Computed values

r2SCAN+rVV10 gives Cs2HgSnTe6Zn2 (space group C2/c) (temperature: 300) a lattice thermal conductivity in its best direction at 300 K by the Boltzmann equation in r2SCAN of 0.38 W/(m K), a mean lattice thermal conductivity with one isotope of each element at 300 K by the Boltzmann equation in r2SCAN of 0.33 W/(m K), a share of the heat-carrying phonons' scattering that is by four-phonon collisions at 300 K by the Boltzmann equation in r2SCAN of 22.2 %, a free path beyond which half of the heat is carried at 300 K by the Boltzmann equation in r2SCAN of 17.3 nm, a lattice thermal conductivity along a at 300 K by the Boltzmann equation in r2SCAN of 0.38 W/(m K) and a lattice thermal conductivity along b at 300 K by the Boltzmann equation in r2SCAN of 0.37 W/(m K).
r2SCAN+rVV10 gives Be2Se3Zn (space group Cc) (temperature: 300, grain: 20) a lattice thermal conductivity in its best direction at 300 K by the Boltzmann equation in r2SCAN of 20.97 W/(m K), a mean lattice thermal conductivity with one isotope of each element at 300 K by the Boltzmann equation in r2SCAN of 21.40 W/(m K), a share of the heat-carrying phonons' scattering that is by four-phonon collisions at 300 K by the Boltzmann equation in r2SCAN of 6.1 %, a free path beyond which half of the heat is carried at 300 K by the Boltzmann equation in r2SCAN of 206.3 nm, a lattice thermal conductivity along a at 300 K by the Boltzmann equation in r2SCAN of 20.14 W/(m K) and a lattice thermal conductivity along b at 300 K by the Boltzmann equation in r2SCAN of 18.11 W/(m K).
r²SCAN predicts that AgAl4Ga3S12Tl2 (space group P21) has a lattice thermal conductivity in its best direction at 300 K by the Boltzmann equation in r2SCAN of 0.51 W/(m K).
r²SCAN predicts that cubic Ca2Si (temperature: 300) has a lattice thermal conductivity in its best direction at 300 K by the Boltzmann equation in r2SCAN of 8.94 W/(m K), a mean lattice thermal conductivity with one isotope of each element at 300 K by the Boltzmann equation in r2SCAN of 9.16 W/(m K), a share of the heat-carrying phonons' scattering that is by four-phonon collisions at 300 K by the Boltzmann equation in r2SCAN of 5.0 %, a free path beyond which half of the heat is carried at 300 K by the Boltzmann equation in r2SCAN of 38.7 nm, a lattice thermal conductivity along a at 300 K by the Boltzmann equation in r2SCAN of 8.94 W/(m K) and a lattice thermal conductivity along b at 300 K by the Boltzmann equation in r2SCAN of 8.94 W/(m K).
r²SCAN predicts that AgZn2GaSe4 (space group I-42m) has a lattice thermal conductivity in its best direction at 300 K by the Boltzmann equation in r2SCAN of 3.20 W/(m K).
r²SCAN gives IrSbTh (space group F-43m) (temperature: 300) a lattice thermal conductivity in its best direction at 300 K by the Boltzmann equation in r2SCAN of 1.71 W/(m K), a mean lattice thermal conductivity with one isotope of each element at 300 K by the Boltzmann equation in r2SCAN of 1.71 W/(m K), a share of the heat-carrying phonons' scattering that is by four-phonon collisions at 300 K by the Boltzmann equation in r2SCAN of 15.3 %, a free path beyond which half of the heat is carried at 300 K by the Boltzmann equation in r2SCAN of 6.9 nm, a lattice thermal conductivity along a at 300 K by the Boltzmann equation in r2SCAN of 1.71 W/(m K) and a lattice thermal conductivity along b at 300 K by the Boltzmann equation in r2SCAN of 1.71 W/(m K).
r²SCAN predicts that ZnGeN2 (space group P-4m2) (temperature: 300, grain: 20) has a lattice thermal conductivity in its best direction at 300 K by the Boltzmann equation in r2SCAN of 78.19 W/(m K), a mean lattice thermal conductivity with one isotope of each element at 300 K by the Boltzmann equation in r2SCAN of 86.47 W/(m K), a share of the heat-carrying phonons' scattering that is by four-phonon collisions at 300 K by the Boltzmann equation in r2SCAN of 3.5 %, a free path beyond which half of the heat is carried at 300 K by the Boltzmann equation in r2SCAN of 236.3 nm, a lattice thermal conductivity along a at 300 K by the Boltzmann equation in r2SCAN of 78.19 W/(m K) and a lattice thermal conductivity along b at 300 K by the Boltzmann equation in r2SCAN of 78.19 W/(m K).
r2SCAN+rVV10 predicts that BeCd4Se5 (space group I-4) has a lattice thermal conductivity in its best direction at 300 K by the Boltzmann equation in r2SCAN of 4.14 W/(m K).
r2SCAN+rVV10 predicts that BiCuS2 (space group Pnma) has a lattice thermal conductivity in its best direction at 300 K by the Boltzmann equation in r2SCAN of 4.30 W/(m K).
r²SCAN predicts that BiCsKLiO3 (space group P21/m) (temperature: 300) has a lattice thermal conductivity in its best direction at 300 K by the Boltzmann equation in r2SCAN of 1.44 W/(m K), a mean lattice thermal conductivity with one isotope of each element at 300 K by the Boltzmann equation in r2SCAN of 1.11 W/(m K), a share of the heat-carrying phonons' scattering that is by four-phonon collisions at 300 K by the Boltzmann equation in r2SCAN of 21.0 %, a free path beyond which half of the heat is carried at 300 K by the Boltzmann equation in r2SCAN of 10.0 nm, a lattice thermal conductivity along a at 300 K by the Boltzmann equation in r2SCAN of 1.04 W/(m K) and a lattice thermal conductivity along b at 300 K by the Boltzmann equation in r2SCAN of 1.44 W/(m K).
r²SCAN gives Mn6O12Te (space group R-3) (temperature: 300) (remark: without scattering by spins) a lattice thermal conductivity in its best direction at 300 K by the Boltzmann equation in r2SCAN of 6.43 W/(m K), a mean lattice thermal conductivity with one isotope of each element at 300 K by the Boltzmann equation in r2SCAN of 5.60 W/(m K), a lattice thermal conductivity along a at 300 K by the Boltzmann equation in r2SCAN of 6.43 W/(m K), a lattice thermal conductivity along b at 300 K by the Boltzmann equation in r2SCAN of 6.43 W/(m K) and a lattice thermal conductivity along c at 300 K by the Boltzmann equation in r2SCAN of 3.91 W/(m K).
r2SCAN+rVV10 gives ordered SrThAs1.5P0.5 (space group R-3m) (temperature: 300, grain: 50) a lattice thermal conductivity in its best direction at 300 K by the Boltzmann equation in r2SCAN of 5.93 W/(m K), a mean lattice thermal conductivity with one isotope of each element at 300 K by the Boltzmann equation in r2SCAN of 5.47 W/(m K), a share of the heat-carrying phonons' scattering that is by four-phonon collisions at 300 K by the Boltzmann equation in r2SCAN of 5.1 %, a free path beyond which half of the heat is carried at 300 K by the Boltzmann equation in r2SCAN of 69.4 nm, a lattice thermal conductivity along a at 300 K by the Boltzmann equation in r2SCAN of 5.22 W/(m K) and a lattice thermal conductivity along b at 300 K by the Boltzmann equation in r2SCAN of 5.22 W/(m K).
r²SCAN gives O3Pb2 (space group P21/c) a lattice thermal conductivity in its best direction at 300 K by the Boltzmann equation in r2SCAN of 2.14 W/(m K).
r²SCAN predicts that Bi2Cs4SnTe2Zn (space group C2/m) has a lattice thermal conductivity in its best direction at 300 K by the Boltzmann equation in r2SCAN of 0.65 W/(m K).
r²SCAN predicts that Be2O4Si (space group I-4) (temperature: 300) has a lattice thermal conductivity in its best direction at 300 K by the Boltzmann equation in r2SCAN of 85.88 W/(m K), a mean lattice thermal conductivity with one isotope of each element at 300 K by the Boltzmann equation in r2SCAN of 84.37 W/(m K), a share of the heat-carrying phonons' scattering that is by four-phonon collisions at 300 K by the Boltzmann equation in r2SCAN of 1.7 %, a free path beyond which half of the heat is carried at 300 K by the Boltzmann equation in r2SCAN of 98.2 nm, a lattice thermal conductivity along a at 300 K by the Boltzmann equation in r2SCAN of 85.88 W/(m K) and a lattice thermal conductivity along b at 300 K by the Boltzmann equation in r2SCAN of 85.88 W/(m K).
r²SCAN gives Cu2MgIn2S5 (space group Cm) a lattice thermal conductivity in its best direction at 300 K by the Boltzmann equation in r2SCAN of 6.24 W/(m K).
r²SCAN predicts that delafossite LaCuO2 (space group R-3m) (temperature: 300) has a lattice thermal conductivity in its best direction at 300 K by the Boltzmann equation in r2SCAN of 20.28 W/(m K), a mean lattice thermal conductivity with one isotope of each element at 300 K by the Boltzmann equation in r2SCAN of 15.04 W/(m K), a share of the heat-carrying phonons' scattering that is by four-phonon collisions at 300 K by the Boltzmann equation in r2SCAN of 18.8 %, a free path beyond which half of the heat is carried at 300 K by the Boltzmann equation in r2SCAN of 165.3 nm, a lattice thermal conductivity along a at 300 K by the Boltzmann equation in r2SCAN of 12.34 W/(m K) and a lattice thermal conductivity along b at 300 K by the Boltzmann equation in r2SCAN of 12.34 W/(m K).
r2SCAN+rVV10 predicts that AlCsSb4 (space group Pnma) (temperature: 300) has a lattice thermal conductivity in its best direction at 300 K by the Boltzmann equation in r2SCAN of 3.24 W/(m K), a mean lattice thermal conductivity with one isotope of each element at 300 K by the Boltzmann equation in r2SCAN of 1.60 W/(m K), a share of the heat-carrying phonons' scattering that is by four-phonon collisions at 300 K by the Boltzmann equation in r2SCAN of 13.2 %, a free path beyond which half of the heat is carried at 300 K by the Boltzmann equation in r2SCAN of 18.2 nm, a lattice thermal conductivity along a at 300 K by the Boltzmann equation in r2SCAN of 0.80 W/(m K) and a lattice thermal conductivity along b at 300 K by the Boltzmann equation in r2SCAN of 3.24 W/(m K).
r²SCAN predicts that O12WY6 (space group R-3) has a lattice thermal conductivity in its best direction at 300 K by the Boltzmann equation in r2SCAN of 5.41 W/(m K).
r²SCAN gives spinel Co2MgO4 (temperature: 300) a lattice thermal conductivity in its best direction at 300 K by the Boltzmann equation in r2SCAN of 64.28 W/(m K), a mean lattice thermal conductivity with one isotope of each element at 300 K by the Boltzmann equation in r2SCAN of 65.04 W/(m K), a share of the heat-carrying phonons' scattering that is by four-phonon collisions at 300 K by the Boltzmann equation in r2SCAN of 2.0 %, a free path beyond which half of the heat is carried at 300 K by the Boltzmann equation in r2SCAN of 199.9 nm, a lattice thermal conductivity along a at 300 K by the Boltzmann equation in r2SCAN of 64.28 W/(m K) and a lattice thermal conductivity along b at 300 K by the Boltzmann equation in r2SCAN of 64.28 W/(m K).
r²SCAN predicts that ordered Cu2Cd0.5Zn0.5O4 (space group P2/c) has a lattice thermal conductivity in its best direction at 300 K by the Boltzmann equation in r2SCAN of 2.55 W/(m K).
r²SCAN predicts that La3O14PrSn4 (space group R-3m) (temperature: 300) has a lattice thermal conductivity in its best direction at 300 K by the Boltzmann equation in r2SCAN of 6.59 W/(m K), a mean lattice thermal conductivity with one isotope of each element at 300 K by the Boltzmann equation in r2SCAN of 5.82 W/(m K), a share of the heat-carrying phonons' scattering that is by four-phonon collisions at 300 K by the Boltzmann equation in r2SCAN of 8.0 %, a free path beyond which half of the heat is carried at 300 K by the Boltzmann equation in r2SCAN of 62.4 nm, a lattice thermal conductivity along a at 300 K by the Boltzmann equation in r2SCAN of 5.41 W/(m K) and a lattice thermal conductivity along b at 300 K by the Boltzmann equation in r2SCAN of 5.41 W/(m K).
r²SCAN gives BaCsO20Rb5Si8 (space group Pm) a lattice thermal conductivity in its best direction at 300 K by the Boltzmann equation in r2SCAN of 1.16 W/(m K).
r2SCAN+rVV10 predicts that sulvanite (Cu3S4V) (temperature: 300) has a lattice thermal conductivity in its best direction at 300 K by the Boltzmann equation in r2SCAN of 10.75 W/(m K), a mean lattice thermal conductivity with one isotope of each element at 300 K by the Boltzmann equation in r2SCAN of 10.86 W/(m K), a share of the heat-carrying phonons' scattering that is by four-phonon collisions at 300 K by the Boltzmann equation in r2SCAN of 14.0 %, a free path beyond which half of the heat is carried at 300 K by the Boltzmann equation in r2SCAN of 172.6 nm, a lattice thermal conductivity along a at 300 K by the Boltzmann equation in r2SCAN of 10.75 W/(m K) and a lattice thermal conductivity along b at 300 K by the Boltzmann equation in r2SCAN of 10.75 W/(m K).
r²SCAN gives AlCNSi (space group Pmc21) a lattice thermal conductivity in its best direction at 300 K by the Boltzmann equation in r2SCAN of 280.24 W/(m K).
r2SCAN+rVV10 predicts that Br3Sc (space group R-3c) (temperature: 300) has a lattice thermal conductivity in its best direction at 300 K by the Boltzmann equation in r2SCAN of 3.06 W/(m K), a mean lattice thermal conductivity with one isotope of each element at 300 K by the Boltzmann equation in r2SCAN of 2.47 W/(m K), a share of the heat-carrying phonons' scattering that is by four-phonon collisions at 300 K by the Boltzmann equation in r2SCAN of 11.6 %, a free path beyond which half of the heat is carried at 300 K by the Boltzmann equation in r2SCAN of 12.0 nm, a lattice thermal conductivity along a at 300 K by the Boltzmann equation in r2SCAN of 2.16 W/(m K) and a lattice thermal conductivity along b at 300 K by the Boltzmann equation in r2SCAN of 2.16 W/(m K).
r²SCAN predicts that As2CaGaSi5Zn (space group P-3m1) (temperature: 300) has a lattice thermal conductivity in its best direction at 300 K by the Boltzmann equation in r2SCAN of 16.75 W/(m K), a mean lattice thermal conductivity with one isotope of each element at 300 K by the Boltzmann equation in r2SCAN of 12.84 W/(m K), a share of the heat-carrying phonons' scattering that is by four-phonon collisions at 300 K by the Boltzmann equation in r2SCAN of 11.4 %, a free path beyond which half of the heat is carried at 300 K by the Boltzmann equation in r2SCAN of 34.0 nm, a lattice thermal conductivity along a at 300 K by the Boltzmann equation in r2SCAN of 16.75 W/(m K) and a lattice thermal conductivity along b at 300 K by the Boltzmann equation in r2SCAN of 16.75 W/(m K).
r²SCAN predicts that wurtzite-derived BeN2Si (temperature: 300) has a lattice thermal conductivity in its best direction at 300 K by the Boltzmann equation in r2SCAN of 147.90 W/(m K), a mean lattice thermal conductivity with one isotope of each element at 300 K by the Boltzmann equation in r2SCAN of 150.00 W/(m K), a share of the heat-carrying phonons' scattering that is by four-phonon collisions at 300 K by the Boltzmann equation in r2SCAN of 1.8 %, a free path beyond which half of the heat is carried at 300 K by the Boltzmann equation in r2SCAN of 198.4 nm, a lattice thermal conductivity along a at 300 K by the Boltzmann equation in r2SCAN of 145.11 W/(m K) and a lattice thermal conductivity along b at 300 K by the Boltzmann equation in r2SCAN of 140.41 W/(m K).
r²SCAN predicts that zincblende SZn (space group F-43m) (temperature: 300, grain: 20) has a lattice thermal conductivity in its best direction at 300 K by the Boltzmann equation in r2SCAN of 36.10 W/(m K), a mean lattice thermal conductivity with one isotope of each element at 300 K by the Boltzmann equation in r2SCAN of 40.66 W/(m K), a share of the heat-carrying phonons' scattering that is by four-phonon collisions at 300 K by the Boltzmann equation in r2SCAN of 18.6 %, a free path beyond which half of the heat is carried at 300 K by the Boltzmann equation in r2SCAN of 290.8 nm, a lattice thermal conductivity along a at 300 K by the Boltzmann equation in r2SCAN of 36.10 W/(m K) and a lattice thermal conductivity along b at 300 K by the Boltzmann equation in r2SCAN of 36.10 W/(m K). In experiments on it, the thermal conductivity is 0.27 W/(cm K) (cubic, 300 K).
r²SCAN predicts that CdInSbTe (space group R3m) (temperature: 300) has a lattice thermal conductivity in its best direction at 300 K by the Boltzmann equation in r2SCAN of 6.07 W/(m K), a mean lattice thermal conductivity with one isotope of each element at 300 K by the Boltzmann equation in r2SCAN of 6.07 W/(m K), a share of the heat-carrying phonons' scattering that is by four-phonon collisions in r2SCAN at 300 K of 21 %, a free path beyond which half of the heat is carried at 300 K by the Boltzmann equation in r2SCAN of 144.9 nm, a lattice thermal conductivity along a at 300 K by the Boltzmann equation in r2SCAN of 6.07 W/(m K) and a lattice thermal conductivity along b at 300 K by the Boltzmann equation in r2SCAN of 6.07 W/(m K).
r2SCAN+rVV10 predicts that ordered W0.5Mo0.5S2 (space group Pmmn) (temperature: 300) has a lattice thermal conductivity in its best direction at 300 K by the Boltzmann equation in r2SCAN of 95.72 W/(m K), a mean lattice thermal conductivity with one isotope of each element at 300 K by the Boltzmann equation in r2SCAN of 63.52 W/(m K), a share of the heat-carrying phonons' scattering that is by four-phonon collisions at 300 K by the Boltzmann equation in r2SCAN of 2.4 %, a free path beyond which half of the heat is carried at 300 K by the Boltzmann equation in r2SCAN of 172.0 nm, a lattice thermal conductivity along a at 300 K by the Boltzmann equation in r2SCAN of 95.72 W/(m K) and a lattice thermal conductivity along b at 300 K by the Boltzmann equation in r2SCAN of 2.25 W/(m K).
r²SCAN predicts that YTiSbO6 (space group P312) (temperature: 300) has a lattice thermal conductivity in its best direction at 300 K by the Boltzmann equation in r2SCAN of 8.94 W/(m K), a mean lattice thermal conductivity with one isotope of each element at 300 K by the Boltzmann equation in r2SCAN of 8.46 W/(m K), a share of the heat-carrying phonons' scattering that is by four-phonon collisions at 300 K by the Boltzmann equation in r2SCAN of 3.5 %, a free path beyond which half of the heat is carried at 300 K by the Boltzmann equation in r2SCAN of 38.1 nm, a lattice thermal conductivity along a at 300 K by the Boltzmann equation in r2SCAN of 8.94 W/(m K) and a lattice thermal conductivity along b at 300 K by the Boltzmann equation in r2SCAN of 8.94 W/(m K).